DFT results

| Formula | Symmetry | Theory | Remark | Formation energy [eV per atom] |
|---|---|---|---|---|
| NiPd₂Ag₂ | #10 | HSE06 | doubtful | -0.10 |
| TlLiNaSb | #160 | AM05 | doubtful: it relaxed to a cell whose proportions differ from the given one's by over 8% | -0.29 |
| Mg5Si | P-62m | revTPSS | - | 0.05 |
| GaHf₂C | #194 | PBEsol | - | -0.81 |
| ZnPtSr₂ | #38 | r2SCAN | - | -0.64 |
| PtMg₂Si₂ | #127 | PBEsol | - | -0.52 |
| Al₂Sc₂Y₃N₇ | #139 | r2SCAN | - | -1.63 |
| ZnCuHf | #71 | r2SCAN+SOC | doubtful: it includes the strain energy of another functional's geometry | -0.18 |